| compound | system | method | remark | result |
|---|---|---|---|---|
| amorphous Si₃N₄ film surface with NH₂ and NH site densities of 4.3 and 4.3 nm⁻², respectively | reaction N-H* + MoO2Cl2 → N-MoO2Cl* + HCl at a full inhibitor layer of butyltrihydroxysilane (bound by Si(nBu)(OH)3 + NH2* → SiC4H11O3* + NH3; 3.4 per nm²), 1.16 nm² cell | ωB97M-V//r²SCAN+rVV10 | not checked against measurements; its edge-sharing tetrahedra may be unusually reactive; one patch of a glass that a learned potential made; other bonds change too; the slab has a lower form | E(adsorbed products) − E(separated reactants) 0.73 eV |
| *CH₃C(O)CHCHCHC → *CH₃C(O)CHCCHC + *H over Ru(0001) | - | RPBE//rev-vdW-DF2 | not checked against measurements | reaction energy at infinite separation of the adsorbed species -0.27 eV |
| bare Mo(110) slab | reaction ZnEt2 → ZnEt* + Et* (ZnEt2 = diethylzinc), 1.12 nm² cell | rev-vdW-DF2//r²SCAN+rVV10 | not checked against measurements | E(adsorbed products) − E(separated reactants) -2.42 eV |
| unterminated amorphous InGaZnO₄ | reaction SiH2Cl2 → SiH2Cl* + Cl* (dissociative adsorption), 1.16 nm² cell | rev-vdW-DF2//r²SCAN+rVV10 | not checked against measurements; one patch of a glass that a learned potential made | reaction energy ΔEr with respect to the isolated reactants -2.28 eV; reaction energy (from the separated reactants to the product, at the best site found) -2.56 eV |
| Si₀.₅Ge₀.₅(100)-(2×1):Cl (1 Cl per dimer atom) | reaction Cl* + Si2H6 → SiH3* + SiH3Cl, 1.22 nm² cell | rev-vdW-DF2//r²SCAN+rVV10 | not checked against measurements; one random arrangement of the alloy | E(adsorbed products) − E(separated reactants) -0.58 eV; E(separated products) − E(separated reactants) -0.64 eV; product desorption energy -0.06 eV |
| reaction Al(N(CH3)2)2(CH3)* → Al(N(CH3)2)(CH3)* + N(CH3)2* on Al-terminated Al3Ta(110) | - | optB88-vdW//rev-vdW-DF2 | this method puts whole depositions too far uphill | reaction energy at infinite separation of the adsorbed species 0.34 eV |
| (NH₂ + H)/Si(100)-(2×1) (1 NH₂ and 1 H per dimer, all NH₂ on the same side of the row) | reaction NH2* + aniline → NHPh* + NH3, 1.18 nm² cell | ωB97M-V//r²SCAN+rVV10 | not checked against measurements | E(adsorbed products) − E(separated reactants) -0.67 eV; E(separated products) − E(separated reactants) -0.26 eV; product desorption energy 0.41 eV |
| a-SiO₂ slab with 4.1 surface OH per nm² | reaction O-H* + HfCpCl3 → O-HfCl3* + CpH (HfCpCl3 = trichloro(cyclopentadienyl)hafnium) at a full inhibitor layer of bis(dimethylamino)dimethylsilane (bound by SiMe2(NMe2)2 + H* → SiC4H12N* + C2H7N; 2.1 per nm²), 1.45 nm² cell | optB88-vdW//r²SCAN+rVV10 | not checked against measurements; one patch of a glass that a learned potential made; the separated products may be too high; the slab has a lower form | E(separated products) − E(separated reactants) 0.37 eV |
| dissociation of adsorbed AlF₂I into adsorbed AlFI and F on the Al/Ni-terminated NiAl(110) surface | - | optB88-vdW//rev-vdW-DF2 | this method puts whole depositions too far uphill; a bond is so stretched that an adsorbate may be little more than its pieces | reaction energy at infinite separation of the adsorbed species 0.68 eV |
| Si₂N₂O glass | reaction Si-O + HCl → Si-Cl + H-O of one molecule with one Si-O bond, lowest found in a search over such bonds | r²SCAN on r²SCAN+rVV10 geometries | the same calculation in r2SCAN+rVV10 missed its lab check on reaction energies; a learned potential made the glass; the attacked bond doesn't fully break | reaction energy relative to the gas-phase molecule and the pristine glass (negative = exothermic) 0.04 eV |
| the reaction SiCl2F2* → SiClF2* + Cl* on Si-terminated NiSi2(111) | - | RPBE//rev-vdW-DF2 | not checked against measurements | reaction energy at infinite separation of the adsorbed species -0.69 eV |
| scission of surface-bound CH₂C(O)CHNC into surface-bound CH₂C(CH)O and CN on Cu(111) | - | rev-vdW-DF2 | not checked against measurements | reaction energy at infinite separation of the adsorbed species 0.40 eV |
| otherwise adsorbate-free GaN(101̄0) slab with an applied in-plane strain of −3.0% | reaction H* + H* → H2(g) (recombinative desorption) at two bonded surface atoms (Ga-H and N-H), 1.24 nm² cell | rev-vdW-DF2//r²SCAN+rVV10 | not checked against measurements | reaction energy to the separated products 1.82 eV; surface reaction energy excluding product desorption 1.70 eV; E_des of the gaseous product 0.12 eV |
| SiH₃I(ads) → SiH₂I(ads) + H(ads) on Si-terminated NbSi₂(101̄2) | - | optB88-vdW//rev-vdW-DF2 | not checked against measurements; a bond is so stretched that an adsorbate may be little more than its pieces | reaction energy at infinite separation of the adsorbed species -1.09 eV |
| *BH₃ → *BH₂ + *H over Ni(111) | - | rev-vdW-DF2 | not checked against measurements | reaction energy at infinite separation of the adsorbed species -0.07 eV |
| reaction N2H4* + CH3O* → CH3OH* + NH2NH* on N-terminated ε-TaN(10-11) | - | optB88-vdW//rev-vdW-DF2 | not checked against measurements | reaction energy at infinite separation of the adsorbed species 0.35 eV |
| reaction CN* → C* + N* on Si-terminated tetragonal MoSi2(112) | - | r²SCAN+rVV10//rev-vdW-DF2 | not checked against measurements; the surface itself rearranges | reaction energy at infinite separation of the adsorbed species -0.12 eV |
| splitting of surface-bound Al(N(CH₃)₂)2(Me-amd) into the adsorbates Al(N(CH₃)₂)2 and Me-amd on CoAl(110) terminated by a mixed Al–Co layer | Me-amd: N,N'-dimethylacetamidinate | RPBE//rev-vdW-DF2 | this method puts whole depositions too far uphill | reaction energy at infinite separation of the adsorbed species -0.79 eV |
| Langmuir–Hinshelwood step CH* + O* → C* + OH* on Co(0001) | - | optB88-vdW//rev-vdW-DF2 | not checked against measurements | reaction energy at infinite separation of the adsorbed species 0.62 eV |
| bare TiN(100) | reaction [C4H9S]* + MoOCl4 → Cl* + [C4H9S]MoOCl3* at a full inhibitor layer of butanethiol (bound by BuSH → C4H9S* + ½ H2; 5.6 per nm²), less one molecule per cell,, 1.78 nm² cell | optB88-vdW//r²SCAN+rVV10 | not checked against measurements; other bonds change too; the reference layer relaxed to a lower form | E(separated products) − E(separated reactants) 0.56 eV |
| reaction Al(CH3CH(CH2)CH3)(EtCp)* → Al(CH3CH(CH2)CH3)* + (EtCp)* on Al/Ir-terminated IrAl(110) | - | RPBE//rev-vdW-DF2 | this method puts whole depositions too far uphill | reaction energy at infinite separation of the adsorbed species -0.38 eV |
| a-Ta₂O₅ slab with 4.7 surface OH per nm² | reaction Ru(tmm)(CO)3 → Ru(tmm)(CO)2* + CO (Ru(tmm)(CO)3 = tricarbonyl(trimethylenemethane)ruthenium) at a full inhibitor layer of trimethoxy(propyl)silane (bound by Si(nPr)(OMe)3 + H* → SiC5H13O2* + CH4O; 1.6 per nm²), 1.27 nm² cell | HSE06-D3(BJ)//r²SCAN+rVV10 | not checked against measurements; one patch of a glass that a learned potential made; the slab has a lower form | E(adsorbed products) − E(separated reactants) 0.43 eV; E(separated products) − E(separated reactants) 0.78 eV |
| bare Pt(111) slab | reaction RuCp2 → Ru(C5H5)* + C5H5* (RuCp2 = bis(cyclopentadienyl)ruthenium), 1.07 nm² cell | optB88-vdW//r²SCAN+rVV10 | not checked against measurements; its electronic state is in doubt | adsorbed-product state energy with respect to the isolated reactants (with annealing of the surface) -2.22 eV |
| the reaction BF* + H* → HF* + B* on Ir(211) | - | rev-vdW-DF2 | not checked against measurements | reaction energy at infinite separation of the adsorbed species 1.80 eV |